DFT results

O on C's site next to Si on C's site in 4H-SiC (P63mc) (4H polytype, charge +1, spin 1/2, on the hexagonal site of C and the quasi-cubic site of C, about Cs symmetry, nucleus: Si with 4 Si at 2.15 to 2.20 Å, part of the defect, 3.12 Å from the atom with the most spin) was studied in hybrid DFT (HSE06) (remark: this charge is never the stable one), where its Voronoi atomic spin population ρ equals 0.011 electrons and its d contribution to the site's PAW-sphere spin magnetisation equals 0.002 electrons. Cd on In's site in bixbyite In2O3 (Ia-3) (charge 0, spin 1/2, on the In site with 6 O at a mean 2.19 Å, about C2 symmetry, nucleus: In with 6 O at 2.13 to 2.24 Å, 2.24 Å from the atom with the most spin, mean of 2 alike) was studied in PBEsol on HSE06 geometries, where its Voronoi atomic spin population ρ equals -0.003 electrons.